Computed values

Calculations on Cr3FePd12 [P4/mmm, no. 123] with DFT-r2SCAN yield a net magnetization of 0.0 μB/atom.

With DFT-r2SCAN, we obtain for Hf3NbMn4 [Pmmm, no. 47] a net magnetization of 0.8 μB/atom.

With r²SCAN+rVV10, we obtain for C2H8Cl2CoN4S2 [Cc, no. 9] a net magnetization of 0.2 μB/atom.

Calculations on LaCe2Cu2Al7 [R-3m, no. 166] with DFT-r2SCAN yield a net magnetization of 0.0 μB/atom.

With DFT-r2SCAN, we obtain for La6MnSn2S14 [P3] a net magnetization of 0.2 μB/atom.

Calculations on CsBa2Cr2F11 [I4/mmm] with r²SCAN+U yield a net magnetization of 0.0 μB/atom.

Calculations on La2TiVO6 [P21/c] with r²SCAN+U yield a net magnetization of 0.0 μB/atom.

Calculations on La4Mg5 [I4/mmm, no. 139] with DFT-r2SCAN yield a net magnetization of 0.0 μB/atom.

Calculations on LaScGa [Pnma, no. 62] with DFT-r2SCAN yield a net magnetization of 0.0 μB/atom.

With r²SCAN+rVV10, we obtain for TcBr2 [C2/m, no. 12] a net magnetization of 0.0 μB/atom.

Calculations on Ba2SrAg [Cmcm, no. 63] with DFT-r2SCAN yield a net magnetization of 0.1 μB/atom.

Calculations on Ti2Cr [Cmcm, no. 63] with DFT-r2SCAN yield a net magnetization of 0.0 μB/atom.

With r²SCAN+rVV10, we obtain for K3LaNp2Te6 [C2/m] a net magnetization of 0.7 μB/atom.

Calculations on Tl3Cu2O4 [C2/c, no. 15] with DFT-r2SCAN yield a net magnetization of 0.0 μB/atom.

With r²SCAN+U+rVV10, we obtain for Cs3W2NCl10 [I4/mmm, no. 139] a net magnetization of 0.0 μB/atom.

With DFT-r2SCAN, we obtain for Hf2Mn7 [C2/m, no. 12] a net magnetization of 0.2 μB/atom.